DFT results

DFT-r2SCAN predicts that the (001) surface of Y2InN [Cmcm] (12.0 Å film) has a WF of 3.0 eV.